DFT results

Task: estimate the ωB97X-D3(BJ) result for the gas-phase reaction MoH2Cp2 + SiH3OSiOSiH3 → MoH(SiH(OSiH3)2)Cp2 (second reactant: a molecular model of a twofold Si, which is a silylene; surface modeled: silica).
Answer: activation entropy at 298 K and 1 bar relative to the separated reactants on the singlet surface -186.6 J/(mol K) and change in zero-point energy on going from the free reactants to the singlet transition state 1.3 kJ/mol

Task: estimate the ωB97X-D3(BJ) result for the gas-phase reaction Ru(C2H5)Cp(CO) + Si(OH)(OSiH3)3 → RuH(OSi(OSiH3)3)(C2H5)Cp(CO) (second reactant: a molecular model of a lone silanol; surface modeled: silica).
Answer: activation entropy at 298 K and 1 bar relative to the separated reactants on the singlet surface -218.5 J/(mol K) and change in zero-point energy on going from the free reactants to the singlet transition state -1.5 kJ/mol

Q: What does ωB97X-D3(BJ) give for the gas-phase reaction MoF6 + Si(NH2)(OSiH3)3 → Mo(NH2)F5 + SiF(OSiH3)3 (second reactant: a molecular model of an amino group on oxide; surface modeled: silicon oxynitride)?
A: The activation entropy at 298 K and 1 bar relative to the separated reactants on the singlet surface is -227.0 J/(mol K) and the change in zero-point energy on going from the free reactants to the singlet transition state is 14.2 kJ/mol.

Task: estimate the ωB97X-D3(BJ) result for the gas-phase reaction MoF6 + Si(NH2)4 → Mo(NHSi(NH2)3)F5 + HF (second reactant: a molecular model of an amino group; surface modeled: silicon nitride).
Answer: activation entropy at 298 K and 1 bar relative to the separated reactants on the singlet surface -153.2 J/(mol K) and change in zero-point energy on going from the free reactants to the singlet transition state -3.8 kJ/mol